Simulation summary

formula  system  functional  remark  defect charge stable across the Ge bandgap [e]
B_Ge at a Ge dangling bond with two Ge and one O back-bonds near the Ge(001)/HfO₂ interface  0.3 Å from the bottom HfO₂/Ge(001) interface (interface 2), on the Ge side  r2SCAN  one site in one model; shallow levels aren't counted  0.00